Computed values

crystal, case, functional, remark, "separation of cation layers 1 and 2 (layer 1 outermost, mean of the two faces) [Å]", "separation of cation layers 2 and 3 (layer 1 outermost, mean of the two faces) [Å]"
unsupported (-111) nanosheet comprising 5 cationic layers of m-HfO2 (P21/c), "εxx = εyy = +1.5%, clean slab", r²SCAN+rVV10, not checked against measurements, 3.118, 3.107